Formula	Symmetry	Case	Theory	Result
Rh3In	Pmmn	(100) surface, 9.0 Å film	HSE	calculated energy band gap 0.00 eV
RuPdAs	F-43m	(110) surface, 8.1 Å film	r²SCAN	surface energy per unit area 1.47 J/m2
monoclinic Zr3TaWC5	Cm	neutral Zr-site vacancy (site 2 of 3), supercell size: 30 atoms	r2SCAN+SOC	average DOS within approximately ±0.4 eV of the Fermi level 0.305 states/eV per atom
rhombohedral BaMg2Zn2Ge2	R-3m	-	GGA-PBEsol	lowest optical phonon frequency at Γ (imaginary shown as negative) 71.53 cm⁻¹
NbW4Mo	C2/m	-	GGA-PBEsol	E_f -0.06 eV atom⁻¹
BaW2O6	C2/m	V substituting for W, 1 in 8	r2SCAN+rVV10	total magnetization of the cell 1 μB; largest atomic spin magnetic moment 0.901 μB
trigonal NiCo2Pt	P3m1	-	r²SCAN	net spin moment 1.16 Bohr magnetons per atom
tetragonal Sr2MgZn4Si3	P-4m2	neutral Sr-site vacancy, 30-site supercell, all Δμ = 0 relative to the elemental phases	GGA-PBEsol	defect formation enthalpy ΔHf 3.15 eV
monoclinic Ta2NbW4	Cm	neutral W on the Ta site (14-fold site), supercell size: 28 atoms	r²SCAN	mean radial displacement of the defect's first coordination shell (positive outward) -0.009 Å; largest host-atom relaxation distance 0.034 Å
LaYBi	I4/mmm	-	SevenNet-0 (machine-learned potential)	volume 31.2 Å³ per atom
orthorhombic Ta2W	Cmcm	(001)-oriented surface, film 9.2 angstroms in thickness	GGA-PBEsol	work function Φ 4.89 eV
tetragonal Hf2SiAsTe2	P-4m2	2D sheet, number of layers: 2	r2SCAN+D3(BJ)	calculated energy band gap 0.00 eV